DFT results

Task: estimate the HSE06 (partly with r2SCAN force constants) + T-matrix and Boltzmann transport result for a K substitutional on Ga (K$_{\mathrm{Ga}}$) in beta-gallium(III) oxide (q = -2 defects on Ga(oct) sites at 1E20/cm³, excl. free-carrier scattering) (remark: the same calculation in r2SCAN missed its lab check on dopants that give free carriers; the defect's scattering is probably a little low).
Answer: mean inverse phonon lifetime at 1.5 THz from defect-induced force-constant changes alone 4.5 ns⁻¹, mean inverse phonon lifetime at 2 THz from defect-induced force-constant changes alone 33 ns⁻¹, mean inverse phonon lifetime at 3 THz from defect-induced force-constant changes alone 95 ns⁻¹, mean inverse phonon lifetime at 4 THz from defect-induced force-constant changes alone 120 ns⁻¹ and mean inverse phonon lifetime at 6 THz from defect-induced force-constant changes alone 96 ns⁻¹

Task: estimate the r2SCAN + T-matrix and Boltzmann transport result for interstitial Mn in zinc-blende GaAs in F-43m (charge +2, 5 unpaired electrons, no free-carrier scattering, 1e20 defects/cm³) (remark: this method missed its lab check on dopants that give free carriers; the defect's scattering is probably a little low; leaves out scattering by the defect's spin or reorientation).
Answer: mean inverse phonon lifetime at 0.5 THz from defect-induced force-constant changes alone 0.0039 ns⁻¹, mean inverse phonon lifetime at 1 THz from defect-induced force-constant changes alone 0.083 ns⁻¹, mean inverse phonon lifetime at 1.5 THz from defect-induced force-constant changes alone 0.95 ns⁻¹, mean inverse phonon lifetime at 2 THz from defect-induced force-constant changes alone 19 ns⁻¹, mean inverse phonon lifetime at 3 THz from defect-induced force-constant changes alone 32 ns⁻¹ and mean inverse phonon lifetime at 4 THz from defect-induced force-constant changes alone 53 ns⁻¹

Q: What does r2SCAN + T-matrix and Boltzmann transport give for a B substitutional on In (B$_{\mathrm{In}}$) in cubic indium(III) oxide (In site of C2 symmetry, charge state +3, 1 unpaired electrons, B displaced off the site, carrier scattering excluded, 1×10^20 cm^-3 defects) (remark: this method missed its lab check on dopants that give free carriers; the defect's scattering is probably a little low; leaves out scattering by the defect's spin or reorientation)?
A: The mean inverse phonon lifetime at 0.5 THz from defect-induced force-constant changes alone is 0.15 ns⁻¹, the mean inverse phonon lifetime at 1 THz from defect-induced force-constant changes alone is 2.7 ns⁻¹, the mean inverse phonon lifetime at 1.5 THz from defect-induced force-constant changes alone is 18 ns⁻¹, the mean inverse phonon lifetime at 2 THz from defect-induced force-constant changes alone is 71 ns⁻¹, the mean inverse phonon lifetime at 3 THz from defect-induced force-constant changes alone is 150 ns⁻¹ and the mean inverse phonon lifetime at 4 THz from defect-induced force-constant changes alone is 130 ns⁻¹.

Q: What does r2SCAN + T-matrix and Boltzmann transport give for interstitial Fe in C in Fd-3m (charge +2, no free-carrier scattering, 1e20 defects/cm³) (remark: this method missed its lab check on dopants that give free carriers)?
A: The mean inverse phonon lifetime at 4 THz from defect-induced force-constant changes alone is 6.7 ns⁻¹, the mean inverse phonon lifetime at 6 THz from defect-induced force-constant changes alone is 74 ns⁻¹, the mean inverse phonon lifetime at 8 THz from defect-induced force-constant changes alone is 550 ns⁻¹, the mean inverse phonon lifetime at 12 THz from defect-induced force-constant changes alone is 230 ns⁻¹, the mean inverse phonon lifetime at 16 THz from defect-induced force-constant changes alone is 220 ns⁻¹ and the mean inverse phonon lifetime at 24 THz from defect-induced force-constant changes alone is 190 ns⁻¹.

Q: What does r2SCAN + T-matrix and Boltzmann transport give for a Mo substitutional on Si (Mo$_{\mathrm{Si}}$) in 4H-silicon carbide (4H polytype, quasi-cubic silicon site, q = +1, 1 unpaired spin, without phonon-carrier scattering, defect density 1e20 cm⁻³) (remark: this method missed its lab check on dopants that give free carriers; the defect's scattering is probably a little low; leaves out scattering by the defect's spin or reorientation; rough, as its electronic state depends on the k-points)?
A: The mean inverse phonon lifetime at 2 THz from defect-induced force-constant changes alone is 0.24 ns⁻¹, the mean inverse phonon lifetime at 3 THz from defect-induced force-constant changes alone is 1.3 ns⁻¹, the mean inverse phonon lifetime at 4 THz from defect-induced force-constant changes alone is 4.6 ns⁻¹, the mean inverse phonon lifetime at 6 THz from defect-induced force-constant changes alone is 64 ns⁻¹, the mean inverse phonon lifetime at 8 THz from defect-induced force-constant changes alone is 120 ns⁻¹ and the mean inverse phonon lifetime at 12 THz from defect-induced force-constant changes alone is 53 ns⁻¹.

Task: estimate the HSE06 (partly with r2SCAN force constants) + T-matrix and Boltzmann transport result for a Cu interstitial defect (Cu$_{\mathrm{i}}$) in baddeleyite-type hafnia (net charge +1 per defect, number density 1 x 10^20/cm^3, scattering by free charge carriers excluded) (remark: the same calculation in r2SCAN missed its lab check on dopants that give free carriers; the defect's scattering is probably a little low; the host's anharmonic force constants fit less well than usual; rough, as an atom is too loosely held to be harmonic).
Answer: mean inverse phonon lifetime at 1.5 THz from defect-induced force-constant changes alone 1.8 ns⁻¹, mean inverse phonon lifetime at 2 THz from defect-induced force-constant changes alone 16 ns⁻¹, mean inverse phonon lifetime at 3 THz from defect-induced force-constant changes alone 47 ns⁻¹, mean inverse phonon lifetime at 4 THz from defect-induced force-constant changes alone 42 ns⁻¹, mean inverse phonon lifetime at 6 THz from defect-induced force-constant changes alone 70 ns⁻¹ and mean inverse phonon lifetime at 8 THz from defect-induced force-constant changes alone 60 ns⁻¹

Task: estimate the HSE06 (partly with r2SCAN force constants) + T-matrix and Boltzmann transport result for an As substitutional on Zn (As$_{\mathrm{Zn}}$) in ZnInGaO$_4$ (indium gallium zinc oxide) in R3m, no. 160 (ordered model, q = +3, n$_{def}$ = 1×10²⁰ cm⁻³, without phonon-carrier scattering) (remark: the same calculation in r2SCAN missed its lab check on dopants that give free carriers; the defect's scattering is probably a little low; the real, disordered material conducts heat much less well).
Answer: mean inverse phonon lifetime at 0.5 THz from defect-induced force-constant changes alone 0.10 ns⁻¹ and mean inverse phonon lifetime at 1 THz from defect-induced force-constant changes alone 2.4 ns⁻¹

Q: What does r2SCAN + T-matrix and Boltzmann transport give for a P substitutional on Se (P$_{\mathrm{Se}}$) in zinc-blende ZnSe (net charge -1 per defect, number density 1 x 10^20/cm^3, scattering by free charge carriers excluded) (remark: this method missed its lab check on dopants that give free carriers; the defect's scattering is probably a little low)?
A: The mean inverse phonon lifetime at 0.5 THz from defect-induced force-constant changes alone is 0.0014 ns⁻¹, the mean inverse phonon lifetime at 1 THz from defect-induced force-constant changes alone is 0.052 ns⁻¹, the mean inverse phonon lifetime at 1.5 THz from defect-induced force-constant changes alone is 1.3 ns⁻¹, the mean inverse phonon lifetime at 2 THz from defect-induced force-constant changes alone is 12 ns⁻¹ and the mean inverse phonon lifetime at 3 THz from defect-induced force-constant changes alone is 11 ns⁻¹.

Task: estimate the r2SCAN + T-matrix and Boltzmann transport result for a B substitutional on As (B$_{\mathrm{As}}$) in zinc-blende aluminum arsenide in F$\bar{4}$3m, no. 216 (neutral defect with 2 unpaired electrons, concentration 1 × 10²⁰ cm⁻³) (remark: this method missed its lab check; leaves out scattering by the defect's spin or reorientation; rough, as its electronic state depends on the k-points; sensitive to a small gap between the defect's levels).
Answer: mean inverse phonon lifetime at 0.5 THz from defect-induced force-constant changes alone 3.8 ns⁻¹, mean inverse phonon lifetime at 1 THz from defect-induced force-constant changes alone 750 ns⁻¹, mean inverse phonon lifetime at 1.5 THz from defect-induced force-constant changes alone 130 ns⁻¹, mean inverse phonon lifetime at 2 THz from defect-induced force-constant changes alone 70 ns⁻¹, mean inverse phonon lifetime at 3 THz from defect-induced force-constant changes alone 77 ns⁻¹ and mean inverse phonon lifetime at 4 THz from defect-induced force-constant changes alone 82 ns⁻¹

Task: estimate the HSE06 (partly with r2SCAN force constants) + T-matrix and Boltzmann transport result for an Ag substitutional on Ge (Ag$_{\mathrm{Ge}}$) in zinc-blende GeSi (ordered model, q = -1, n$_{def}$ = 1×10²⁰ cm⁻³, without phonon-carrier scattering) (remark: the same calculation in r2SCAN missed its lab check on dopants that give free carriers; rough, as its electronic state depends on the k-points; the real, disordered material conducts heat much less well; the force constants are rough).
Answer: mean inverse phonon lifetime at 0.5 THz from defect-induced force-constant changes alone 0.17 ns⁻¹, mean inverse phonon lifetime at 1 THz from defect-induced force-constant changes alone 4.0 ns⁻¹, mean inverse phonon lifetime at 1.5 THz from defect-induced force-constant changes alone 52 ns⁻¹, mean inverse phonon lifetime at 2 THz from defect-induced force-constant changes alone 250 ns⁻¹, mean inverse phonon lifetime at 3 THz from defect-induced force-constant changes alone 96 ns⁻¹ and mean inverse phonon lifetime at 4 THz from defect-induced force-constant changes alone 74 ns⁻¹

Task: estimate the PBEsol (partly with r2SCAN force constants) + T-matrix and Boltzmann transport result for substitutional Te (Te$_{\mathrm{Ge}}$) in diamond-cubic germanium (neutral, defect concentration 1 × 10²⁰ cm⁻³) (remark: the same calculation in r2SCAN missed its lab check; from a small supercell, whose images affect the defect strongly; the host's gap nearly or wholly closes in this functional; the force constants are rough).
Answer: mean inverse phonon lifetime at 0.5 THz from defect-induced force-constant changes alone 0.068 ns⁻¹, mean inverse phonon lifetime at 1 THz from defect-induced force-constant changes alone 1.2 ns⁻¹, mean inverse phonon lifetime at 1.5 THz from defect-induced force-constant changes alone 11 ns⁻¹, mean inverse phonon lifetime at 2 THz from defect-induced force-constant changes alone 40 ns⁻¹, mean inverse phonon lifetime at 3 THz from defect-induced force-constant changes alone 26 ns⁻¹ and mean inverse phonon lifetime at 4 THz from defect-induced force-constant changes alone 8.9 ns⁻¹

Q: What does PBEsol (partly with r2SCAN force constants) + T-matrix and Boltzmann transport give for Ta on Ga's site in zinc-blende GaSb in F-43m (neutral, 2 unpaired electrons, 1e20 defects/cm³) (remark: the same calculation in r2SCAN missed its lab check; leaves out scattering by the defect's spin or reorientation; the host's gap nearly or wholly closes in this functional; sensitive to a small gap between the defect's levels)?
A: The mean inverse phonon lifetime at 0.5 THz from defect-induced force-constant changes alone is 0.18 ns⁻¹, the mean inverse phonon lifetime at 1 THz from defect-induced force-constant changes alone is 6.8 ns⁻¹, the mean inverse phonon lifetime at 1.5 THz from defect-induced force-constant changes alone is 61 ns⁻¹, the mean inverse phonon lifetime at 2 THz from defect-induced force-constant changes alone is 41 ns⁻¹ and the mean inverse phonon lifetime at 3 THz from defect-induced force-constant changes alone is 4.7 ns⁻¹.

Task: estimate the r2SCAN + T-matrix and Boltzmann transport result for an As substitutional on O (As$_{\mathrm{O}}$) in wurtzite beryllium oxide in P6$_3$mc, no. 186 (charge 0, 1 unpaired e⁻, defect conc. 1E20/cm³) (remark: this method missed its lab check; leaves out scattering by the defect's spin or reorientation).
Answer: mean inverse phonon lifetime at 3 THz from defect-induced force-constant changes alone 12 ns⁻¹, mean inverse phonon lifetime at 4 THz from defect-induced force-constant changes alone 59 ns⁻¹, mean inverse phonon lifetime at 6 THz from defect-induced force-constant changes alone 190 ns⁻¹, mean inverse phonon lifetime at 8 THz from defect-induced force-constant changes alone 200 ns⁻¹, mean inverse phonon lifetime at 12 THz from defect-induced force-constant changes alone 150 ns⁻¹ and mean inverse phonon lifetime at 16 THz from defect-induced force-constant changes alone 150 ns⁻¹

Task: estimate the PBEsol (partly with r2SCAN force constants) + T-matrix and Boltzmann transport result for a C substitutional on O (C$_{\mathrm{O}}$) in corundum (aluminum oxide) (neutral defect with 2 unpaired electrons, concentration 1 × 10²⁰ cm⁻³) (remark: the same calculation in r2SCAN missed its lab check; leaves out scattering by the defect's spin or reorientation).
Answer: mean inverse phonon lifetime at 2 THz from defect-induced force-constant changes alone 0.15 ns⁻¹, mean inverse phonon lifetime at 3 THz from defect-induced force-constant changes alone 0.85 ns⁻¹, mean inverse phonon lifetime at 4 THz from defect-induced force-constant changes alone 3.0 ns⁻¹, mean inverse phonon lifetime at 6 THz from defect-induced force-constant changes alone 42 ns⁻¹, mean inverse phonon lifetime at 8 THz from defect-induced force-constant changes alone 58 ns⁻¹ and mean inverse phonon lifetime at 12 THz from defect-induced force-constant changes alone 81 ns⁻¹